r2SCAN+rVV10//rev-vdW-DF2 run on ligand loss from Ir(acac)(CH3C(O)CC(CH3)O)* to give Ir(acac)* and CH3C(O)CC(CH3)O* on Ir(111), acac: acetylacetonate (remark: this method puts whole depositions too far uphill) finished: ΔE of reaction with adsorbates at infinite separation = 0.20 eV
optB88-vdW//r2SCAN+rVV10 run on a-SiO2 (4.1 OH/nm²), reaction O-H* + Ru(EtCp)2 → O-Ru(EtCp)* + EtCpH (Ru(EtCp)2 = bis(ethylcyclopentadienyl)ruthenium) at a full inhibitor layer of CF3COOH (bound by CF3COOH + OH* → C2O2F3* + H2O; 3.4 per nm²), less one molecule per cell,, surface cell area 1.45 nm² (remark: not checked against measurements; one patch of a glass that a learned potential made; the separated products may be too high; the slab has a lower form) finished: overall reaction energy, separated reactants to separated products = 1.69 eV